Computed values

compound	case	functional	remark	pre-reaction adsorption energy, negative when bound [eV]	reaction energy after desorption of the gaseous product, relative to the separated reactants [eV]	E_rxn at the most stable site found (separated products vs. separated reactants) [eV]	energy of the adsorbed products relative to the separated reactants, before desorption [eV]	desorption energy of the gas-phase product [eV]
low-cristobalite SiO₂(101) with 4.9 single silanol groups per square nanometre	reaction O-Co(iPr-amd)* + H2S → O-Co(SH)* + HiPr-amd (co-reactant's ligand exchange; following O-H* + Co(iPr-amd)2 → O-Co(iPr-amd)* + HiPr-amd; the grafted Co is bonded to one O and one OH of the surface; iPr-amd = N,N'-diisopropylacetamidinato), cell cross-section 1.63 nm² parallel to the surface	HSE06-D3(BJ)//r2SCAN+rVV10	not checked against measurements; the reference surface isn't in its lowest form; the reference surface relaxed to a lower form	-0.53	0.31	0.27	-0.96	1.27